PET-OMat-S (machine-learned potential) predicts that Pt$_{3}$PdSi$_{4}$ [No. 6] ((001) plane strained biaxially by -0.8%) has an energy relative to the unstrained cell of 1.669 meV/atom and a mean in-plane stress, positive in tension of -2.220 GPa. MACE-MPA-0+D3(BJ) (machine-learned potential) predicts that SrAl2SnO6 [I-42m] has a volume of 10.4 Å³ per atom.